Calculated properties

HSE06 predicts that the Cd_Ga–V_P pair in gallium phosphide (energetically preferred configuration in each charge state) (remark: the spin is unsure; it may have changed its form; not checked against measurements) has an ε(-1/-2) − E_VBM at +2% (001) biaxial strain, lowest-energy orientation of 1.453 eV.